- La₂Mg₃Ge₃ [Pnma]: r²SCAN volume 25 Å³/atom
- Ca₂Cu₅O₇ [P2/m]: r²SCAN+U+rVV10 energy of formation -1.5 eV/atom
- In₃MoO₆ [Ibca]: r²SCAN+U bulk modulus 172 GPa
- Zr₃O₂ [Cmc2₁]: r²SCAN energy of formation -2.3 eV/atom
- SrMnN₂ [P2₁/c]: r²SCAN density 4.91 g/cm³, cohesive energy 4.46 eV/atom
- FeAlSb [Ima2]: r²SCAN+rVV10 net moment 0.0 μB/atom
- ordered LiGa₀.₇₅Al₀.₂₅Ge [I4̄2m]: r²SCAN shear modulus 53 GPa, Young's modulus 123 GPa
- Cu₆B₁₂O₂₅ [P1]: r²SCAN+U density 3.94 g/cm³, energy above competing phases 60 meV/atom
- Nb₅O₇ [Pmm2]: r²SCAN bulk modulus 217 GPa
- B₆As (boron subarsenide) [Pmna]: r²SCAN energy of formation 0.0 eV/atom
- V₂RuRhAs₂ [P4̄m2]: r²SCAN volume 16 Å³/atom
- S (elemental sulfur) [C2]: r²SCAN electronic permittivity by r2SCAN 4.17
- Cs4RbAu5 [P4/mmm]: r²SCAN density 6.99 g/cm³, energy above competing phases 8 meV/atom, cohesive energy 2.40 eV/atom
- Sc₂Fe₃Si₃ [C2/m], spin-unpolarized: r²SCAN volume 14 Å³/atom
- TaSiN₃ [Pc]: r²SCAN density 7.09 g/cm³, energy above competing phases 48 meV/atom, cohesive energy 6.63 eV/atom
- Ca₂RuO₅ [I4/mmm]: r²SCAN density 4.11 g/cm³, energy above competing phases 233 meV/atom, cohesive energy 5.06 eV/atom
- Nb₂Rh₂B₃ [Pnma]: r²SCAN density 8.71 g/cm³, energy above competing phases 144 meV/atom, cohesive energy 6.59 eV/atom, states at Fermi level 0.43 per eV per atom
- LiFe₃Pt₂O₉ [P6₃/mcm]: r²SCAN+U density 7.24 g/cm³, energy above competing phases 55 meV/atom
- Ga5TiO4 [P-3m1]: r²SCAN energy of formation -1.5 eV/atom
- Ca₂CoFe₂N₃ [Pccn]: r²SCAN energy of formation -0.6 eV/atom
- Fr₅InTe₄ [I222]: HSE calculated band gap 2.1 eV
- ZrGe (zirconium monogermanide) [Cmcm], spin-unpolarized: r²SCAN energy of formation -0.9 eV/atom
- LaTi₄Pd₂ [R3̄m]: r²SCAN volume 20 Å³/atom
- Re₃FeB₄ [P6̄m2]: r²SCAN net moment 0.0 μB/atom
- CoTiO₃ (cobalt titanium trioxide) [R3c]: r²SCAN+U net moment 0.0 μB/atom
- NaZnFeO3 [Cc]: r²SCAN net moment 0.0 μB/atom
- Na₄MnO₄ [Fmm2]: PBEsol+DMFT at 600 K magnetic ions' share of the states at the poorer edge of the gap by DMFT, taken as 0 if there is no gap or a wide band sets it 56 %
- NbCrPt₅ [P6/mmm]: r²SCAN largest atomic moment 2.94 μB, magnetisation 0.00 T, size of the spin polarisation at Fermi level 0.00 %, lead of parallel spins over the best other order -90 meV per magnetic atom
- Cu₂MgGeSe₄ [Pc], light: sun, lifetime: 1, gap: HSE06, bands: semilocal: HSE06, with r²SCAN's spin-orbit correction calculated band gap in the cell 1.32 eV
- La₂AlSe₅ [P1]: r²SCAN+rVV10 net moment 0.0 μB/atom
- ordered NiSb₀.₂₅As₀.₇₅ [P3̄m1]: GGA-PBEsol density 8.23 g/cm³, energy above competing phases 34 meV/atom, states at Fermi level 0.61 per eV per atom
- CaMgCu₄ [F4̄3m]: r²SCAN net moment 0.0 μB/atom